DFT results

Crystal & Symmetry & System & Method & Remark & Result \\
\hline
W$_2$NbZrN$_4$ & Pmm2, No. 25 & - & PBEsol & - & density of electronic states g(E) within roughly 0.4 eV on either side of the Fermi level 0.267 states/eV per atom \\
fcc iridium & Fm$\bar{3}$m, No. 225 & V$_\text{Ir}^{×}$ defect, 27-atom cell & PBEsol & - & density of electronic states g(E) within roughly 0.4 eV on either side of the Fermi level 1.054 states/eV per atom \\
KFeF$_3$ (potassium iron trifluoride) & I4/mcm, No. 140 & - & r2SCAN & doubtful: the cells may be in different spin or electronic states, so their differences needn't come from the stated change & density of electronic states g(E) within roughly 0.4 eV on either side of the Fermi level 0.647 states/eV per atom \\
Hf4TaS6Te4 & P-3m1 & - & rVV10 & - & density of electronic states g(E) within roughly 0.4 eV on either side of the Fermi level 0.353 states/eV per atom \\
CuBr2 & - & neutral Br vacancy in a sheet, 36-atom cell & PBE+D3(BJ) & doubtful: the cells may be in different spin or electronic states, so their differences needn't come from the stated change & density of electronic states g(E) within roughly 0.4 eV on either side of the Fermi level 0.760 states/eV per atom \\
In$_4$NPAs$_2$ & R3m, No. 160 & V$_\text{As}^{×}$ defect (site 1 of 2), 32-atom cell & r2SCAN & - & density of electronic states g(E) within roughly 0.4 eV on either side of the Fermi level 0.123 states/eV per atom \\
Al$_{10}$MoNb & R$\bar{3}$, No. 148 & Mn$_\text{Mo}$ defect, 1 in 4 & PBE & - & density of electronic states g(E) within roughly 0.4 eV on either side of the Fermi level 0.253 states/eV per atom; degree of spin polarisation around E$_F$ -0.30 % \\
Pt4Ag4Mg3Pb & Pmm2 & - & PBE & - & density of electronic states g(E) within roughly 0.4 eV on either side of the Fermi level 0.365 states/eV per atom \\
Ga$_2$Ta$_3$ & P4/mbm, No. 127 & - & PBE & - & density of electronic states g(E) within roughly 0.4 eV on either side of the Fermi level 0.355 states/eV per atom \\
Fe$_2$B (diiron boride) & I4/mcm, No. 140 & V$_\text{B}^{×}$ defect, 24-atom cell & PBEsol & - & density of electronic states g(E) within roughly 0.4 eV on either side of the Fermi level 0.914 states/eV per atom; degree of spin polarisation around E$_F$ -0.68 %; M$_{tot}$ per cell 26.76 Bohr magnetons; largest local magnetic moment (spin contribution) 1.817 Bohr magnetons \\
PtZrSe$_3$Te & P3m1, No. 156 & Zr$_\text{i}^{×}$ defect, 24-atom cell & r2SCAN+rVV10 & - & density of electronic states g(E) within roughly 0.4 eV on either side of the Fermi level 0.454 states/eV per atom \\
Si$_3$C & P$\bar{1}$, No. 2 & - & optB88-vdW & - & density of electronic states g(E) within roughly 0.4 eV on either side of the Fermi level 0.111 states/eV per atom \\
WTaSSe$_3$ & P3m1, No. 156 & - & vdW-DF2 & doubtful & density of electronic states g(E) within roughly 0.4 eV on either side of the Fermi level 0.416 states/eV per atom \\
NiCo$_2$Si$_6$ & P$\bar{3}$m1, No. 164 & - & r2SCAN & - & density of electronic states g(E) within roughly 0.4 eV on either side of the Fermi level 0.212 states/eV per atom \\
B2 nickel monoaluminide & - & Ge$_\text{Al}$ defect, 1 in 16 & PBE & - & density of electronic states g(E) within roughly 0.4 eV on either side of the Fermi level 0.420 states/eV per atom \\
Al$_9$NbTi$_2$ & C2/m, No. 12 & Hf$_\text{Ti}$ defect, 1 in 6 & LDA & - & density of electronic states g(E) within roughly 0.4 eV on either side of the Fermi level 0.344 states/eV per atom \\
MoNbS$_2$Se$_2$ & P$\bar{6}$m2, No. 187 & V$_\text{S}^{×}$ defect, 24-atom cell & PBE+D3(BJ) & - & density of electronic states g(E) within roughly 0.4 eV on either side of the Fermi level 0.302 states/eV per atom \\
AgO & P42/mmc & neutral C interstitial, 32-atom cell & PBE & - & density of electronic states g(E) within roughly 0.4 eV on either side of the Fermi level 0.432 states/eV per atom \\
Zr$_3$Hf$_3$CN$_5$ & P2/m, No. 10 & V$_\text{N}^{×}$ defect (site 3 of 3), 24-atom cell & PBEsol & - & density of electronic states g(E) within roughly 0.4 eV on either side of the Fermi level 0.300 states/eV per atom \\
ordered PtSe$_{0.5}$S$_{0.5}$Te & P3m1, no. 156 & - & PBE+D3(BJ) & doubtful & density of electronic states g(E) within roughly 0.4 eV on either side of the Fermi level 0.373 states/eV per atom \\
ordered W$_{0.5}$Mo$_{0.5}$Si$_2$ & Cmmm, No. 65 & - & r2SCAN & - & density of electronic states g(E) within roughly 0.4 eV on either side of the Fermi level 0.093 states/eV per atom \\
ZrHfGe$_2$S$_2$ & P4mm, No. 99 & - & TPSS & doubtful & density of electronic states g(E) within roughly 0.4 eV on either side of the Fermi level 0.196 states/eV per atom \\
NbWSSe3 & Pmm2 & - & GFN1-xTB (tight binding) & doubtful: the cells may differ in a second way, such as a distortion that only some of them made, so their differences needn't come from the stated change & density of electronic states g(E) within roughly 0.4 eV on either side of the Fermi level 0.551 states/eV per atom \\
NiRu & R$\bar{3}$m, No. 166 & Pt$_\text{Ni}$ defect, 1 in 16 & PBE & - & density of electronic states g(E) within roughly 0.4 eV on either side of the Fermi level 1.478 states/eV per atom \\
PdPtSi$_2$ & P2$_1$/m, No. 11 & V$_\text{Pd}^{×}$ defect, 32-atom cell & PBEsol & - & density of electronic states g(E) within roughly 0.4 eV on either side of the Fermi level 0.257 states/eV per atom \\
WNbS$_3$Te & P3m1, No. 156 & P$_\text{S}$ defect (site 2 of 3), 1 in 12 & PBE+D3(BJ) & doubtful & density of electronic states g(E) within roughly 0.4 eV on either side of the Fermi level 0.507 states/eV per atom \\
A15 AlV$_3$ & - & Va$_\text{V}^{×}$ defect, 32-atom cell & optB86b-vdW & - & density of electronic states g(E) within roughly 0.4 eV on either side of the Fermi level 1.333 states/eV per atom \\
ordered Ge$_{0.875}$Si$_{0.125}$ & R3, No. 146 & As$_\text{Si}$ defect, 1 in 4 & AM05 & doubtful & density of electronic states g(E) within roughly 0.4 eV on either side of the Fermi level 0.239 states/eV per atom \\
CrMoC$_2$ & P6$_3$/mmc, No. 194 & - & r2SCAN & - & density of electronic states g(E) within roughly 0.4 eV on either side of the Fermi level 0.360 states/eV per atom \\
MoB (molybdenum monoboride) & I4$_1$/amd, No. 141 & (110) facet, 4.4 Å film & PBE & - & density of electronic states g(E) within roughly 0.4 eV on either side of the Fermi level 0.532 states/eV per atom \\
VOBr (vanadium(III) oxybromide) & - & Cl$_\text{O}$ defect in a sheet, 12.5% Cl & r2SCAN & - & density of electronic states g(E) within roughly 0.4 eV on either side of the Fermi level 0.403 states/eV per atom; degree of spin polarisation around E$_F$ 100 %; M$_{tot}$ per cell 17 Bohr magnetons; largest local magnetic moment (spin contribution) 1.635 Bohr magnetons \\
NbTaN & P31m, No. 157 & - & TPSS & - & density of electronic states g(E) within roughly 0.4 eV on either side of the Fermi level 0.384 states/eV per atom \\